{"formula": "a-InGaZnO (In:Ga:Zn = 3:2:1)", "case": "In atom (with a share of the trapped electrons; neighbours O at 2.11, 2.11, 2.21, 2.45 and 2.50 Å; nearest metal Ga at 3.05 Å; 3.49 Å from the defect) at interstitial H (charge -1; as a hydroxyl; nearest metals Ga at 2.5 Å, In at 2.7 Å, In at 2.9 Å, In at 2.9 Å and In at 3.0 Å)", "xc": "LAK on r²SCAN geometries", "remark": "such values missed their lab check, which had only other elements; a learned potential made the glass; it may ionize in a larger cell; metals trap two of the electrons, and in HSE06 such forms are almost never as stable as charge +1; includes a lasting rearrangement of the glass", "quadrupole coupling C_Q of ¹¹⁵In [MHz]": -204, "field-gradient asymmetry η": 0.63}
{"formula": "aqueous-phase scission of the silicon–oxygen bond in Si(OH)₂F-OSiH₃ (a molecular model for SiO₂) by H₃PO₄", "case": "2 further explicit waters, etchant at 1 mol/L, associative path", "xc": "ωB97M-V/C-PCM//B3LYP-D4", "remark": "this method missed its lab check", "Gibbs energy of the reactant complex relative to the separated reactants (25 °C) [kJ/mol]": 11.0, "Gibbs energy of the first transition state relative to the separated reactants (Si-O forms, 25 °C) [kJ/mol]": 26.7, "Gibbs energy of the first intermediate relative to the separated reactants (adduct, 25 °C) [kJ/mol]": 13.4, "Gibbs energy of the second transition state relative to the separated reactants (H transfer, 25 °C) [kJ/mol]": 54.0, "Gibbs energy of the second intermediate relative to the separated reactants (adduct, 25 °C) [kJ/mol]": 50.3, "Gibbs energy of the product complex relative to the separated reactants (25 °C) [kJ/mol]": 33.5}
{"formula": "aqueous Si-OH at a bridgehead of the cage Si(OSiH2O)3SiH", "case": "before any attack on the bond shown by the dash", "xc": "ωB97M-V/SMD//B3LYP-D4", "Si-O Wiberg bond order (bond to the leaving group)": 0.79, "intrinsic atomic orbital charge on the central Si [e]": 1.95, "intrinsic atomic orbital charge on the leaving O [e]": -0.90, "HOMO energy [eV]": -10.723, "LUMO energy (may be a diffuse state) [eV]": 0.723}
{"formula": "N2 adsorbed on Rh(111) precovered with 2.5 Me-amd per nm²", "case": "1.57 nm² cell, Me-amd: N,N'-dimethylacetamidinate", "xc": "rev-vdW-DF2", "net Bader charge on the adsorbate [e]": -0.29, "work function change on adsorption [eV]": 0.11, "highest harmonic wavenumber of the adsorbate [cm-1]": 2084}
{"formula": "wurtzite GaN", "sg": "P63mc", "case": "Fe on Ga's site next to Sn on Ga's site, charge +1, spin 5/2, about Cs symmetry", "xc": "HSE", "net spin on all the Fe atoms [electrons]": 4.13, "net spin on all the Ga atoms [electrons]": 0.10, "net spin on all the N atoms [electrons]": 0.76, "net spin on all the Sn atoms [electrons]": 0.01}
{"formula": "a-InGaZnO (In:Ga:Zn = 10:1:1)", "case": "O atom (bonded to 2 In, 1 Ga and 1 Zn; 3.21 Å from the defect) at an O vacancy (charge +2; the missing O was bonded to 2 In and 1 Zn; nearest metals Zn at 1.7 Å, In at 2.5 Å, In at 2.6 Å, In at 3.4 Å and In at 3.5 Å)", "xc": "r²SCAN", "remark": "not checked against measurements; a learned potential made the glass; without the cell's charged background, about 0.2 eV higher per unit of positive charge; with the core hole its sign may differ", "initial-state O 1s binding-energy shift (relative to its element's mean in the defect-free film) [eV]": -0.10, "initial-state O 1s binding-energy shift (relative to the same atom without the defect) [eV]": 0.17}
{"formula": "the reaction HI* → H* + I* on Si-terminated NbSi2(10-12) precovered with 9.8 Si per nm²", "case": "1.53 nm² cell", "xc": "rev-vdW-DF2", "remark": "not checked against measurements; an adsorbed state may be short-lived", "reaction energy (each species adsorbed separately) [eV]": -1.62}
{"formula": "ReF₆···SiCl₃ pre-reaction complex for gas-phase abstraction leading to ReF₅ + SiCl₃F", "case": "triplet", "xc": "ωB97X-D3(BJ)", "Re-F distance (bond that the reaction breaks) [Å]": 1.85, "Re-F Mayer bond order (bond that the reaction breaks)": 1.00, "Si-F distance (bond that the reaction forms) [Å]": 3.20, "Si-F Mayer bond order (bond that the reaction forms)": 0.00}
{"formula": "a-InGaZnO (In:Ga:Zn = 2:3:1)", "case": "Ga atom (bonded to 5 O at 1.89 to 2.02 Å), defect-free, quenched sample 3", "xc": "HSE06 on r²SCAN geometries", "remark": "such values missed their lab check; a learned potential made the glass", "quadrupole coupling C_Q of ⁷¹Ga [MHz]": 15.3}
{"formula": "HfZrO4", "sg": "Pc", "case": "Ga on Hf's site next to Ti on Hf's site, polar orthorhombic phase, Hf and Zr in alternate (001) planes, charge 0, spin 1/2, about C1 symmetry, nucleus: O with 1 Ti at 1.85 Å and 1 Zr at 2.18 Å, with the most spin", "xc": "DD-PBE0 on HSE06 geometries", "remark": "a lower, rearranged state exists", "isotropic ¹⁷O hyperfine coupling a [MHz]": -45.2, "axial ¹⁷O hyperfine coupling b (A∥ = a + 2b) [MHz]": -79.9, "quadrupole coupling eQVzz/h of ¹⁷O [MHz]": -7.76, "net spin on the atom (in its Voronoi cell) [electrons]": 0.507}
{"formula": "one Ir atom on free-standing monolayer 1T-PtSe2 with two Se vacancies, one in each face and as close as they can be", "xc": "rev-vdW-DF2 on r²SCAN+rVV10 geometries", "remark": "not checked against measurements; leaving the opening costs more; a lower state that displaces an atom of the sheet isn't counted", "barrier to pass through the sheet from its deepest site [eV]": 1.29}
{"formula": "the gas-phase oxidative addition RuCl2(CO)2 + CH3CH2I → Ru(C2H5)Cl2I(CO)2", "xc": "ωB97X-D3(BJ)", "remark": "a species has a lower, rearranged form", "Hirshfeld charge on the Ru in the product [e]": 0.35}
{"formula": "surface-fluorinated rutile-type SnO₂(110) with an areal F density of 9.3 nm⁻²", "case": "reaction Sn* + 4 F* + NH3(g) → Sn vacancy + SnF3(NH2)(g) + HF(g) at a top Sn atom (originally bonded to 5 O and 1 F), 1.29 nm² cell", "xc": "r²SCAN+rVV10", "remark": "this method missed its lab check on which materials etch; sensitive to the slab's thickness", "overall reaction energy per atom removed [eV]": 6.28}
{"formula": "low-density amorphous InGaZnO₄ (5.24 g/cm³)", "case": "O atom (neighbours Ga at 1.88 Å (which has 4 O), In at 2.10 Å (6 O), Zn at 2.22 Å (5 O), In at 2.36 Å (5 O); 2.82 Å from the defect) at an O vacancy (charge +2; the missing O was bonded to 1 In, 1 Ga and 2 Zn; nearest metals In at 2.3 Å, Zn at 2.4 Å, Zn at 2.5 Å, Ga at 2.8 Å and Zn at 3.4 Å), 1 eV broadening, energy scale calibrated to ZnO's measured peak", "xc": "LAK with a full core hole on r²SCAN geometries", "remark": "such values missed their lab check; a learned potential made the glass", "onset of the O K-edge absorption (where the cross-section reaches 0.25 Mb) [eV]": 531.25, "centroid of the O K-edge absorption (over 528 to 548 eV) [eV]": 538.60, "peak energy of the O K-edge absorption (1st of 3 peaks) [eV]": 533.3, "peak energy of the O K-edge absorption (2nd of 3 peaks) [eV]": 539.1, "peak energy of the O K-edge absorption (3rd of 3 peaks) [eV]": 545.5}
{"formula": "diamond-cubic Ge", "sg": "Fd-3m", "case": "Ta on Ge's site, charge +1, Ta relaxed off the site, like an interstitial beside a vacancy, no free-carrier scattering, 1e20 defects/cm³", "xc": "HSE06 (partly with r²SCAN force constants) + T-matrix and Boltzmann transport", "remark": "the same calculation in r2SCAN missed its lab check on dopants that give free carriers; from a small supercell, whose images affect the defect strongly", "reduction of the lattice thermal conductivity at 300 K [%]": 54, "added thermal resistivity at 300 K [m K/kW]": 18}
{"formula": "Ni(CH₂CHCH₂)₂* + H* → Ni(CH₂CHCH₂)* + CH₃CHCH₂* on Al/Ni-terminated NiAl(110) with 10.7 H/nm² precoverage", "case": "0.94 nm² cell", "xc": "harmonic transition-state theory on optB88-vdW//rev-vdW-DF2", "remark": "the same calculation in rev-vdW-DF2 missed its lab check on clean surfaces' barriers; the layer rearranges into a higher form than its reference, and a lower one may exist; may be too fast, as any rise to the separated fragments isn't counted", "log10 of the forward rate constant in s⁻¹ (200 °C, per site at unit coverages)": 3.8, "log10 of the forward rate constant in s⁻¹ (300 °C, per site at unit coverages)": 5.6, "log10 of the forward rate constant in s⁻¹ (400 °C, per site at unit coverages)": 6.8}
{"formula": "SiMe3(NHSiMe3) adsorbed on aminated monoclinic HfO2(001), with 3.8 bridging NH2 and 3.8 bridging OH per nm²", "case": "coverage 0.95 per nm², intact", "xc": "r²SCAN+rVV10", "remark": "the surface is metastable, as it has a lower form", "deformation energy of the surface [eV]": 0.02, "deformation energy of the adsorbate [eV]": 0.05, "interaction energy of the deformed adsorbate and surface [eV]": -1.01, "nonlocal dispersion term of the adsorption energy [eV]": -0.61}
{"formula": "a single Os adatom on bare InAs(110)", "xc": "r²SCAN+rVV10", "remark": "this method missed its lab check on metal adatoms; one such structure, met by chance", "adsorption energy from the free atom, once it has entered or rearranged the surface [eV]": -5.035}
{"formula": "short-circuited Ru(0001)/Pca2_1-ZrO₂(111)/Ru(0001) heterostructure", "case": "6 cation planes thick, hcp Ru strained to fit the film, abrupt single-domain model, polarization counted from cubic fluorite, with 1/2 O removed for each outermost cation at its top interface", "xc": "RPBE on r²SCAN+rVV10 geometries", "remark": "not checked against measurements", "difference between the polarities in the two interfaces' mean electron barrier (polarized up minus down) [eV]": -0.12, "energy difference between the polarities (polarized up minus down) [J/m²]": -0.16}
{"formula": "bulk BAs (F-43m) in which 1.56% of the arsenic sites are occupied by oxygen (impurity density 5.7×10²⁰ cm⁻³)", "case": "periodic array of neutral dopants, at the undoped r2SCAN lattice, site symmetry mm2, no spin-orbit coupling", "xc": "LAK on r²SCAN geometries", "remark": "not checked against measurements; another form is close in energy, and other methods may prefer it; one dopant per cell can't show mixed charge states", "number of free carriers per dopant in the host's bands": 0.00}
{"formula": "formation of RhH(CH₂CHCH₂)(SiCl₃)(CO)₂ from Rh(CH₂CHCH₂)(CO)₂ and SiHCl₃ by gas-phase oxidative addition", "xc": "transition-state theory with Eckart tunneling on ωB97M-V//ωB97X-D3(BJ)", "remark": "this method missed its lab check on rates; overstated, as the saddle lies below the reactants; may be far slower at low pressure", "log10 of the rate constant in cm³ molecule⁻¹ s⁻¹ (100 °C, high-pressure limit)": -15.7, "log10 of the rate constant in cm³ molecule⁻¹ s⁻¹ (200 °C, high-pressure limit)": -15.7, "log10 of the rate constant in cm³ molecule⁻¹ s⁻¹ (300 °C, high-pressure limit)": -15.6, "log10 of the rate constant in cm³ molecule⁻¹ s⁻¹ (400 °C, high-pressure limit)": -15.6}
{"formula": "Sn replacing Ga near the interface of an amorphous HfO₂ layer on amorphous InGaZnO₄", "case": "2.9 Å into the amorphous InGaZnO4 from interface 1, at a site bonded to 4 O", "xc": "HSE", "remark": "one site in one model", "net spin moment (charge state +1) [μB]": 0.00, "length of the Sn atom's shortest bond, to O (charge state +1) [Å]": 1.960, "intrinsic atomic orbital (IAO) charge of the Sn atom (charge state +1) [e]": 1.74}
{"formula": "Si–H bond-breaking reaction of the model silicon cluster Si(SiH₃)₃-H with OH⁻ in water", "case": "1 further explicit water, etchant at 1 mol/L, associative path", "xc": "ωB97M-V/SMD//B3LYP-D4", "remark": "this method missed its lab check; with so few waters the barrier may be far off", "Gibbs energy barrier at 25 °C (largest rise from the reactants or any minimum reached first) [kJ/mol]": 49.8, "log10 of the Eyring rate per bond in s⁻¹ (25 °C, 1 mol/L of etchant)": 4.1, "log10 of the second-order Eyring rate constant per bond in L mol⁻¹ s⁻¹ (25 °C, dilute limit)": 4.1}
{"formula": "cubic Sc2O3", "sg": "Ia-3", "case": "Al on Sc's site next to Zr on Sc's site, charge +1, on the Sc site with 6 O at 2.12 Å and the Sc site with 6 O at 2.08 to 2.16 Å, atom: Al with 6 O at 1.94 to 2.01 Å, part of the defect", "xc": "PBEsol ΔSCF on r²SCAN geometries", "remark": "such values missed their lab check, which had only other elements", "core-level Al 2p binding-energy shift (relative to Al on Sc's site at charge 0) [eV]": 0.23}